{"formula": "O loss from MoO(acac)* to give Mo(acac)* and O* on Mo(110)", "case": "acac: acetylacetonate", "xc": "harmonic transition-state theory on rev-vdW-DF2", "remark": "this method missed its lab check on barriers; the barrier may be far too high, as the path may not begin at the reactant's lowest pose", "log10 of the forward rate constant in s⁻¹ (200 °C)": 1.6, "log10 of the forward rate constant in s⁻¹ (300 °C)": 3.6, "log10 of the forward rate constant in s⁻¹ (400 °C)": 4.9, "log10 of the backward rate constant in s⁻¹ (300 °C, per site at unit coverages)": 5.6}
{"formula": "the reaction CH3CH2CH2CH2* → CH3CH2CHCH2* + H* on Ru(0001)", "xc": "harmonic transition-state theory on rev-vdW-DF2", "remark": "this method missed its lab check on barriers", "log10 of the forward rate constant in s⁻¹ (200 °C)": 12.7, "log10 of the forward rate constant in s⁻¹ (300 °C)": 12.8, "log10 of the forward rate constant in s⁻¹ (400 °C)": 12.8, "log10 of the backward rate constant in s⁻¹ (300 °C, per site at unit coverages)": 7.3}